ωB97X-D3(BJ) gives the post-reactive complex in the gas-phase reaction of SiH3N(CH3)2 with H2O2 to give SiH3OOH and HN(CH3)2 (S = 0) a S − S(separated reactants) at 298 K and 1 bar of -145.9 J/(mol K), a N···H separation in the additional bonding contact between the reactants of 1.75 angstrom, a Mayer bond order of the additional N–H bond between the two reactants of 0.12 and a Hirshfeld charge of the first reactant fragment of 0.14 e. hybrid DFT (HSE06) gives P on Si's site next to Zr on Si's site in α-quartz SiO2 (P3221) (charge 0, spin 1/2, about C1 symmetry, nucleus: O with 1 Si at 1.63 Å, 1 P at 1.73 Å and 1 Zr at 2.76 Å, 1.73 Å from the atom with the most spin) (remark: this charge is never the stable one) a ¹⁷O HFC principal value Aii (lowest in magnitude) of -123 MHz, an intermediate-magnitude principal value of the ¹⁷O hyperfine tensor of -124 MHz, a largest-magnitude principal value of the ¹⁷O hyperfine tensor of -207 MHz and a core spin-polarisation contribution to A_iso(¹⁷O) of 20.6 MHz. r2SCAN+rVV10 gives EtSH adsorbed on bare tetragonal SrTiO3(001), SrO-ended (coverage 0.83 per nm², reacted: split into C2H5S (on Sr) and H (on O), 1 S-H bond opened) (remark: not checked against measurements; the real surface's reconstruction is left out; other products may be lower) an E_ads for reactive adsorption from the gas phase (negative if exothermic) of -1.85 eV. binary-encounter-Bethe (BEB) theory on Hartree-Fock orbitals with an ωB97M-V threshold gives gaseous P(OH)3 (name: trihydroxyphosphine) (remark: this method missed its lab check) a σ_max (total electron-impact ionization) of 7.89 Å². RPBE//rev-vdW-DF2 predicts that Zr(CH3O)(MeCp)2(CH3) adsorbed on Al-terminated D023-ZrAl3(110) (remark: the same calculation in rev-vdW-DF2 missed its lab check) has an adsorption energy ΔE_ads (exothermic negative) of 0.22 eV and a formation energy relative to Zr(s), CH4(g), H2O(g) and H2(g) of 13.77 eV. hybrid DFT (HSE06) gives Ti_{W} in 2H-tungsten disulfide (total magnetic moment 1 μB for q = -1 and 0 μB for q = -2) (remark: an unsure charge correction) a mass-weighted lattice relaxation ΔQ between the -1 and -2 charge states of 0.59 amu^½ Å and a largest shift in atomic position between the relaxed -1 and -2 charge states of 0.02 angstrom. PBEsol on HSE06 geometries predicts that the (Ca_{Hf} + Zr_{Hf}) complex in monoclinic hafnium oxide (charge -1, spin 1/2, about C1 symmetry, nucleus: O with 2 Hf at 2.04 to 2.12 Å, 1 O at 2.13 Å and 1 Ca at 2.36 Å, with the most spin) (remark: this charge is never the stable one) has an isotropic hyperfine interaction with the oxygen-17 nucleus of -28.1 MHz, a ¹⁷O anisotropic hfi parameter (A∥ − a)/2 of -78.6 MHz, a ¹⁷O NQCC of -8.10 MHz and a site spin magnetisation (Voronoi-cell integration) of 0.508 electrons. DFT (r2SCAN) predicts that the (B_{Si} + Ga_{Si}) complex in 4H-silicon carbide (4H polytype, charge 0, on the Si site with 4 C at 1.89 to 1.90 Å, atom: B with 4 C at 1.63 to 2.10 Å, part of the defect) has a B Bader charge q (ground state) of 1.71 e. DFT (r2SCAN) gives ZrC (zirconium carbide) (Fm-3m, No. 225) (tensile loading in the [110] direction, uniaxial stress state) a separation of the zirconium–carbon neighbours most extended by the load at 12.5% applied tensile strain of 2.487 angstrom. r2SCAN on HSE06 geometries gives Hf on Al's site next to a vacancy of N in wurtzite AlN (P63mc) (charge -1, spin 1/2, about C1 symmetry, nucleus: Hf with 4 N at 2.09 to 2.93 Å, part of the defect and with the most spin) (remark: hardly checked against measurements for such a metal; the orbital term is left out, and may be large; the isotropic part lacks core polarization) a Hf-177 isotropic HFCC of 65.7 MHz and a ¹⁷⁷Hf anisotropic hyperfine parameter b (A∥ = a + 2b) of 27.3 MHz. HISS predicts that the (C_{Si} + Te_{Si}) complex in Si (silicon) (total magnetic moment 1 μB for q = +1 and 0 μB for q = 0) (remark: such values missed their lab check) has a PL band width W(0 K) for electron capture by the +1 state of 0.18 eV and an emission linewidth at 0 K for hole capture by the 0 charge state of 0.18 eV. DFT (r2SCAN) predicts that a near-interface oxygen interstitial in SiO2/4H-SiC(11-20) (0.6 Å deep in the amorphous SiO2 measured from interface #1, number of Si bonds 2 for charge +2 e and 2 for charge -2 e) (remark: one site in one model; its rebonding leaves an atom further out short of a bond; the defect moves or rebonds away from this site; its depth differs with its charge; the same calculation in HSE06 missed its lab check) has a spacing of the (q/q−1) and (q+1/q) charge transition levels, U_eff = ε(q/q−1) − ε(q+1/q), at q = 0 of 1.75 eV. DFT (r2SCAN) predicts that a Zn atom (bonded to 4 O and 1 H; to 4 O without the defect; 2.08 Å from the defect) at an O vacancy with one H 3.6 Å away (charge -1; as H on metal; the missing O was bonded to 1 Ga and 3 Zn; the metals nearest to the vacant site are Zn at 1.2 Å, Ga at 1.6 Å, Zn at 2.4 Å, Ga at 3.0 Å and Ga at 3.5 Å) in a-InGaZnO (In:Ga:Zn = 1:3:2) (remark: such values missed their lab check; a learned potential made the glass; metals trap two of the electrons, and in HSE06 such forms are almost never as stable as charge +1) has a ⁶⁷Zn quadrupole coupling constant (C_Q) of 27.6 MHz and a quadrupolar asymmetry parameter ηQ of 0.18. hybrid DFT (HSE06) gives C on O's site next to La on Al's site in α-Al2O3 (R-3c) (charge +1, spin 1/2, about C1 symmetry, nucleus: La with 9 O at 2.16 to 2.99 Å and 1 C at 2.38 Å, part of the defect, 2.38 Å from the atom with the most spin) (remark: this charge is never the stable one) a site spin magnetisation (Voronoi-cell integration) of 0.013 electrons, a PAW-sphere p spin population of the atom of 0.003 electrons, a d contribution to the site's PAW-sphere spin magnetisation of -0.001 electrons and a f-orbital spin population in the atom's PAW sphere of 0.007 electrons. rev-vdW-DF2 gives the reaction Ir(C2H4)2(Cp)* → Ir(C2H4)(Cp)* + C2H4* on Ir(111) precovered with 5.0 O per nm² (1.61 nm² of surface per periodic cell) (remark: this method missed its lab check on clean surfaces' barriers; the clean surface's value is doubtful) a transition-state energy relative to that on the clean surface, both referenced to the gas phase of 0.15 eV. DFT (r2SCAN) predicts that C on Si's site next to a vacancy of N in β-Si3N4 (P63/m) (on the N site with 3 Si neighbours at a mean 1.73 Å, net spin 0 μB at charge +3 and 1 μB at charge +2) (remark: one charge is never the lowest (negative U); such energies were too low in their lab check) has an Eem for electron capture at q = +3 (vertical, if radiative) of 2.59 eV and a vertical hole photoionization energy of the defect in charge state +3 of 2.40 eV.